Simulation summary

Formula, Case, Functional, Remark, Result
"Si(100)-(2×1), with one Br on each dimer atom", "etch step (*Si)2(*SiBr)SiBr + HCl(g) → (*Si)2SiBrCl + *SiHBr (HCl breaking the Si-Si dimer bond), 1.18 nm² cell", transition-state theory on HSE06-D3(BJ)//r2SCAN+rVV10, r2SCAN+rVV10 missed its lab check on barriers, "log10 of the rate of crossing the barrier in s⁻¹ (from the gas at 1 Torr, per free site, 25 °C) -30.2; log10 of the rate of crossing the barrier in s⁻¹ (from the gas at 1 Torr, per free site, 250 °C) -16.1; log10 of the rate of crossing the barrier in s⁻¹ (from the gas at 1 Torr, per free site, 600 °C) -8.5; log10 of the rate constant of crossing the barrier in s⁻¹ (from the adsorbed state, 25 °C) -25.4; log10 of the rate constant of crossing the barrier in s⁻¹ (from the adsorbed state, 250 °C) -10.2"
(101) surface of α-cristobalite SiO2 with 4.9 fluorine atoms per square nanometer, "etch step (*O)3SiF + HF(g) → (*O)2SiF2 + *OH (HF breaking the Si-O back bond), simulation box with 1.63 nm² in-plane area", transition-state theory on HSE06-D3(BJ)//r2SCAN+rVV10 with a CCSD(T) cluster correction, r2SCAN+rVV10 missed its lab check on barriers, "log10 of the rate of crossing the barrier in s⁻¹ (from the gas at 1 Torr, per free site, 25 °C) -17.2; log10 of the rate of crossing the barrier in s⁻¹ (from the gas at 1 Torr, per free site, 250 °C) -8.8; log10 of the rate of crossing the barrier in s⁻¹ (from the gas at 1 Torr, per free site, 600 °C) -4.2; log10 of the rate constant of crossing the barrier in s⁻¹ (from the adsorbed state, 25 °C) -9.8"
Cl-terminated Si(001)-(2×1), "reaction Ge2H6(g) + Cl* → GeH3* + GeH3Cl(g) (exchange with a surface group; the two bonds swap partners) at a surface Ge atom next to Si, slab model with a 2.36 nm² lateral cell", transition-state theory on ωB97M-V//r2SCAN+rVV10, not checked against measurements; a lower path may exist, "log10 of the rate of crossing the barrier in s⁻¹ (from the gas at 1 Torr, per free site, 400 °C) -13.0; log10 of the rate of crossing the barrier in s⁻¹ (from the gas at 1 Torr, per free site, 600 °C) -9.7; log10 of the rate of crossing the barrier in s⁻¹ (from the gas at 1 Torr, per free site, 800 °C) -7.5; log10 of the rate of crossing the barrier in s⁻¹ (from the gas at 1 Torr, per free site, 1000 °C) -6.0; log10 of the rate constant of crossing the barrier in s⁻¹ (from the adsorbed state, 400 °C) -4.3; log10 of the rate constant of crossing the barrier in s⁻¹ (from the adsorbed state, 600 °C) -0.7"